Formula, Symmetry, System, Method, Result
In4AlAs3Sb2, "Cm, monoclinic", "(010)-oriented surface, slab thickness = 8.7 Å", DFT-LDA, electron affinity 4.0 eV
Be12Ti, "I4/mmm, tetragonal", "scandium substitutional on titanium (ScTi), substituted fraction x = 1/4", DFT (PBEsol), N(E) within ~0.4 eV of EF 0.198 states/eV per atom